Calculated properties

compound & space group & case & method & remark & result & experimental value \\
\hline
lithium titanium nitride Li$_2$TiN$_2$ & P$\bar{3}$m1 & neutral hydrogen in an interstitial position (H$_\text{i}$), 45-atom host supercell & optB88-vdW & - & net μ$_{spin}$ per cell 0.943 μ_B; highest spin moment of any atom 0.187 μ_B & - \\
U-Co-Al compound U$_2$Co$_2$Al & P4/mbm & - & DFT-PBEsol & - & lattice constant a 6.999 Å; c-axis length 3.338 Å; density ρ 12.61 g/cc; average nearest-neighbor distance ⟨d$_{NN}$⟩ 2.562 Å; shortest interatomic distance 2.524 Å & a = 7.091, c = 3.461 Å (U3Si2 type), density = 11.85 g/cm³ (U3Si2 type, X-ray density) \\
perovskite CaPbO$_3$ & - & - & DFT-PBEsol & - & heat of formation -1.82 eV/atom & - \\
eulytite (Bi$_4$Si$_3$O$_{12}$) & - & magnesium-on-bismuth substitution (Mg$_\text{Bi}$), 1 in every 8 substituted & r2SCAN+D3(BJ) & - & ΔE$_{sub}$ -0.73 eV & - \\
Ba2SrFeSn2O9 & P3m1 & - & HISS & - & atomic volume 13.0 Å3/atom & - \\
magnesium silicide Mg$_2$Si & Pnma & (010) facet, 4.2 Å thin film & PET-OMat-S (machine-learned potential) & - & surface energy γ 0.70 J/m^2 & - \\
Sn3Ge5SeTe7 & P1 & Sb substituting for Te (site 2 of 7), 1 in 14 & MS-PBEl & - & calculated occupied-unoccupied gap 0.000 eV & - \\
hafnium tantalum niobium carbide Hf$_3$Ta$_3$NbC$_7$ & I4mm & - & DFT-PBEsol & - & heat of formation -0.83 eV/atom & - \\
UPd2S4 & C2/c & neutral Pd vacancy, 28-atom cell & TPSSh & - & net μ$_{spin}$ per cell 6 μ_B; highest spin moment of any atom 1.962 μ_B & - \\
ScSeCl & Pmmn & ultrathin sheet, 1-layer & HSE06+D3 & - & average nearest-neighbor distance ⟨d$_{NN}$⟩ 2.567 Å; thickness excluding van der Waals radii 5.509 Å; lattice constant a 3.746 Å; b lattice parameter 5.353 Å & - \\
Ca-Mg-Y compound Ca$_2$Mg$_3$Y & P4/mmm & - & DFT-HSE06 & doubtful: it includes the strain energy of another functional's geometry & heat of formation -0.09 eV/atom & - \\
Mg-W-Rh compound MgWRh$_2$ & P4/mmm & (110) facet, 8.1 Å thin film & r2SCAN+SOC & - & electron work function 4.59 eV & - \\